{"compound": "CaCu2O2", "space_group": "I4_1/amd", "system": "Co substitutional on Cu, doped with 12.5% cobalt", "method": "DFT-r2SCAN", "net spin moment of the cell [μB]": 2, "largest spin moment on one atom [μB]": 1.893}
{"compound": "Cs2O3Te", "space_group": "P3", "system": "Sb substitutional on Te, 1/6 substitution", "method": "DFT-r2SCAN", "net spin moment of the cell [μB]": 1, "largest spin moment on one atom [μB]": 0.189}
{"compound": "tetragonal SrTiO3", "space_group": "I4/mcm", "system": "Cd substituting for Ti, 1 in 8", "method": "BEEF-vdW", "remark": "doubtful", "net spin moment of the cell [μB]": 0.432, "largest spin moment on one atom [μB]": 0.030}
{"compound": "γ-GeMg2O4", "system": "C substitutional on O, 1/32 substitution", "method": "r2SCAN+rVV10", "net spin moment of the cell [μB]": 2, "largest spin moment on one atom [μB]": 1.090}
{"compound": "Sr2SnO4", "space_group": "P42/ncm", "system": "Ce substituting for Sr, 1 in 8", "method": "DFT-PBEsol", "remark": "doubtful", "net spin moment of the cell [μB]": 0.973, "largest spin moment on one atom [μB]": 0.808}
{"compound": "F6RhY", "space_group": "R-3", "system": "Pt substitutional on Rh, 1/4 substitution", "method": "DFT-PBEsol", "net spin moment of the cell [μB]": 1, "largest spin moment on one atom [μB]": 0.585}
{"compound": "AgBC4N4", "space_group": "P-43m", "system": "Zn substituting for Ag, 14.3% Zn", "method": "r2SCAN+rVV10", "net spin moment of the cell [μB]": 1, "largest spin moment on one atom [μB]": 0.040}
{"compound": "6H-Ba3O9SrTa2", "system": "neutral Ba vacancy (6-fold site), 30-atom supercell", "method": "BLYP", "remark": "doubtful: the moment doesn't fit the electron count, so bands are partly filled on this k-mesh", "net spin moment of the cell [μB]": 1.676, "largest spin moment on one atom [μB]": 0.295}
{"compound": "thortveitite (O7Sc2Si2)", "system": "Cu substitutional on Si, doped with 25% copper", "method": "DFT-PBEsol", "remark": "doubtful: the moment doesn't fit the electron count, so bands are partly filled on this k-mesh", "net spin moment of the cell [μB]": 2.5, "largest spin moment on one atom [μB]": 0.877}
{"compound": "Cu2ZnSnS4", "space_group": "I-4", "system": "Fe substituting for Zn, 1 in 4", "method": "DFT-PBEsol", "net spin moment of the cell [μB]": 3.926, "largest spin moment on one atom [μB]": 2.973}
{"compound": "BBe2H3O5", "space_group": "P1", "system": "neutral Be vacancy (site 1 of 2), 33-atom supercell", "method": "r2SCAN+D3(BJ)", "net spin moment of the cell [μB]": 2, "largest spin moment on one atom [μB]": 0.391}
{"compound": "CsF3In", "space_group": "R-3", "system": "neutral F vacancy, 30-atom supercell", "method": "DFT-PBEsol", "remark": "doubtful", "net spin moment of the cell [μB]": 0.125, "largest spin moment on one atom [μB]": 0.022}